| Crystal | System | Functional | Result |
|---|---|---|---|
| gaseous Ge(NMe2)2(OiPr)2 | - | PBE0-D3(BJ) | Ge-N distance (centre to ligand) 1.801 Å; Ge-O distance (centre to ligand) 1.772 Å; intrinsic atomic orbital charge on the central Ge 1.46 e; Bader charge on the central Ge 2.35 e |
| second intermediate in the aqueous cleavage of the Ge-N bond of Ge(OH)3-NHGe(OH)3 (a cluster model of the oxidised surface of a nitride of Ge) by OH⁻ | 3 further explicit waters, etchant at 1 mol/L, associative path; at this point: adduct | B3LYP-D4/C-PCM | Ge-N distance (bond to the leaving group) 2.104 Å |
| intermediate in the aqueous cleavage of the Ge-N bond of Ge(OH)3-NHGeH3 (a cluster model of germanium oxynitride) by HF | 3 further explicit waters, etchant at 1 mol/L, associative path; at this point: adduct | B3LYP-D4/C-PCM | Ge-N distance (bond to the leaving group) 2.002 Å; Ge-F distance (new bond) 1.868 Å; angle between the new bond and the bond to the leaving group 180 degrees |